Simulation summary

Crystal; Symmetry; Case; Theory; Conduction-band effective mass [mₑ]
InTlF6; R-3; on the lattice of InRhF6; DFT (PBEsol); 0.48